Simulation summary

With HSE06 hybrid DFT, we obtain for neutral V_Rb in CsRbHgTe [F-43m, no. 216] (32-atom supercell, elemental reference states) (remark: doubtful: it includes the strain energy of another functional's geometry) an E_form of 2.38 eV. Calculations on CsSrBiBr6 (11-20) [P312, no. 149] (7.6 Å slab) with HISS yield a calculated VBM–CBM gap of 4.64 eV. Calculations on the (100) surface of Sc3GeN [P4/mbm] (6.1 Å film) with HSE06 hybrid DFT yield a calculated VBM–CBM gap of 0.00 eV. Calculations on Co_Al in Ca3Al3Si2NbO14 [P321, no. 150] (1/6 substitution) with r2SCAN meta-GGA yield a total spin magnetic moment of the cell of 4 μ_B and a largest on-site spin moment of 2.945 μ_B.